Computed values

With DFT (PBEsol), we obtain for Ag2ZrCl6 [R-3] a minimum optical phonon frequency ω_min at the Γ point (imaginary modes negative) of 35.27 cm^-1, an average electronic part of the relative permittivity of 4.428, a mean long-wavelength refractive index of 2.104 and a refractive index difference ne − no of 0.083.
Calculations on rhombohedral Mg₂Zn₃S₂Te₃ [R3m, rhombohedral] with DFT (PBEsol) yield a minimum optical phonon frequency ω_min at the Γ point (imaginary modes negative) of 24.86 cm^-1.
With PET-OMat-S (machine-learned potential), we obtain for monoclinic CrIrNi [P2₁/m, monoclinic] a minimum optical phonon frequency ω_min at the Γ point (imaginary modes negative) of 117.0 cm^-1.
With DFT (PBEsol), we obtain for PdNiSb [F-43m] a minimum optical phonon frequency ω_min at the Γ point (imaginary modes negative) of 140.8 cm^-1.
Calculations on tetragonal Mg₂AgGaSe₄ [I-42m, tetragonal] with PET-OMat-S (machine-learned potential) yield a minimum optical phonon frequency ω_min at the Γ point (imaginary modes negative) of 44.43 cm^-1.
Calculations on rhombohedral KIrSe₂ [R-3m, rhombohedral] with PET-OMAD-S (machine-learned potential) yield a minimum optical phonon frequency ω_min at the Γ point (imaginary modes negative) of 100.5 cm^-1.
Calculations on monoclinic Hf₅C₄N [C2/m, monoclinic] with DFT (PBEsol) yield a minimum optical phonon frequency ω_min at the Γ point (imaginary modes negative) of 128.3 cm^-1.
With PET-OMAD-S (machine-learned potential), we obtain for monoclinic Sr₂Ir₂Sn [C2/c, monoclinic] a minimum optical phonon frequency ω_min at the Γ point (imaginary modes negative) of 64.93 cm^-1.
Calculations on Ag2PO4 [Fddd] with DFT (PBEsol) yield a minimum optical phonon frequency ω_min at the Γ point (imaginary modes negative) of 46.33 cm^-1.
With MACE-MPA-0 (machine-learned potential), we obtain for tetragonal FeIr₅In₄ [P4/mmm, tetragonal] a minimum optical phonon frequency ω_min at the Γ point (imaginary modes negative) of 38.78 cm^-1.
Calculations on monoclinic YS₂ [C2/m, monoclinic] with DFT (PBEsol) yield a minimum optical phonon frequency ω_min at the Γ point (imaginary modes negative) of 85.08 cm^-1.
With MACE-MPA-0+D3(BJ) (machine-learned potential), we obtain for VCdI4 [C2/m] a minimum optical phonon frequency ω_min at the Γ point (imaginary modes negative) of 49.86 cm^-1.
With DFT (PBEsol), we obtain for tetragonal Mg₄Pd₅Au [P4/mmm, tetragonal] a minimum optical phonon frequency ω_min at the Γ point (imaginary modes negative) of 53.80 cm^-1.
Calculations on Pb2Sn2S3Se [R-3m] with SevenNet-0 (machine-learned potential) yield a minimum optical phonon frequency ω_min at the Γ point (imaginary modes negative) of -52.75 cm^-1.
With MACE-MPA-0 (machine-learned potential), we obtain for hexagonal IrNi₅ [P-62m, hexagonal] a minimum optical phonon frequency ω_min at the Γ point (imaginary modes negative) of 125.8 cm^-1.
With PET-OMat-S (machine-learned potential), we obtain for tetragonal FeIr₂Rh [I4/mmm, tetragonal] a minimum optical phonon frequency ω_min at the Γ point (imaginary modes negative) of 135.3 cm^-1.